monoclinic TiSi2O6(001) (C2, no. 5); r²SCAN; surface formation energy 0.58 J/m2
monoclinic LiSr2ReO6 (lithium strontium rhenium oxide) (P21/c, no. 14); r²SCAN; mass per unit volume 6.31 g/cm³; atomization energy per atom 5.55 eV atom⁻¹
Cs2Ga2U3O13 (R-3m); r2SCAN+U; net magnetization 0.00 μ_B/atom
rhombohedral CaFe3O6 (calcium iron oxide) (R3, no. 146); r2SCAN+U; volume 10.6 Å³/atom